| compound | system | method | remark | result |
|---|---|---|---|---|
| the reaction MoO(OH)Cl2* → MoOCl2* + OH* on Si-terminated Mo5Si3(110) | - | harmonic transition-state theory on rev-vdW-DF2 | this method missed its lab check on barriers; a bond is so stretched that an adsorbate may be little more than its pieces; the barrier may be far too high, as the path may not begin at the reactant's lowest pose; no saddle, as the path falls straight to the products | log10 of the forward rate constant in s⁻¹ (200 °C) 7.2; log10 of the forward rate constant in s⁻¹ (300 °C) 8.0; log10 of the forward rate constant in s⁻¹ (400 °C) 8.6 |
| SiF4* on Si-terminated PtSi(011) (setting with b < a < c) | - | rev-vdW-DF2 | this method missed its lab check | adsorption energy (negative if bound) -0.21 eV; formation energy (against HF(g), SiH4(g) and H2(g)) -5.36 eV |
| gas-phase dissociative electron attachment e⁻ + GeH2(NMe2) → GeH(NMe2) + H⁻ | - | r2SCAN-D4//ωB97X-D3(BJ) | not checked against measurements | thermochemical threshold energy at 0 K 1.14 eV |
| (0001)-oriented wurtzite-type GaN between Ti-terminated TiB2(0001) electrodes at zero bias | thickness = 8 cation planes, misfit strain applied to the AlB2-type TiB2 electrodes, abrupt interfaces and a single domain assumed | PBEsol on r2SCAN+rVV10 geometries | the same calculation in HSE06 missed its lab check; the electrode is strained by up to 5.2%; carriers spilled into the film in r2SCAN+rVV10, so barriers and fields reflect a pinned band edge, not the interface; in GaN, electron barriers came out too high and hole barriers too low | electron barrier (interface that the polarization points away from) -0.17 eV; electron barrier (interface that the polarization points toward) 0.67 eV; hole barrier (interface that the polarization points away from) 2.07 eV; hole barrier (interface that the polarization points toward) 1.22 eV |
| vacuum-separated Hf0.5Zr0.5O2 (111) slab containing 5 cation planes and constructed from the nonpolar orthorhombic structure (space group Pbcn) | indices based on a 4.9 × 5.7 × 5.2 Å unit cell, layered Hf/Zr ordering, bare surfaces | r2SCAN+rVV10 | not checked against measurements; it may have no barrier to the lower form; only metastable | effective coordination number in cation layer 1 (counted from the face with the higher vacuum level) 4.9; effective coordination number in cation layer 2 (counted from the face with the higher vacuum level) 5.8; effective coordination number in cation layer 3 (counted from the face with the higher vacuum level) 5.8; effective coordination number in cation layer 4 (counted from the face with the higher vacuum level) 5.8; effective coordination number in cation layer 5 (counted from the face with the higher vacuum level) 4.9 |
| TaOCl⁻ + Cl dissociation channel of isolated TaOCl2⁻ | - | ωB97M-V//ωB97X-D3(BJ) | not checked against measurements | dissociation energy at 0 K 5.31 eV |
| low-density non-crystalline InGaZnO4 (mass density 4.75 g/cm³) | O atom (bonded to 4 Zn; 3.39 Å from the defect) at an O vacancy (charge 0; the missing O was bonded to 1 In and 3 Zn; nearest metals Zn at 1.6 Å, In at 1.6 Å, Zn at 2.3 Å, Zn at 3.0 Å and Zn at 3.1 Å) | r²SCAN | not checked against measurements; a learned potential made the glass; includes a lasting rearrangement of the glass; with the core hole its sign may differ | initial-state O 1s binding-energy shift (relative to its element's mean in the defect-free film) 0.07 eV; initial-state O 1s binding-energy shift (relative to the same atom without the defect) 0.04 eV |
| single Mn atom on unsupported 1H-phase MoSe2 monolayer with a pore left by removing one Mo and its full shell of six Se | - | r2SCAN+rVV10 | not checked against measurements; the empty opening is metastable; a trap on the path costs more to leave; leaving the opening costs more | barrier to pass through the sheet from where it lands 0.18 eV |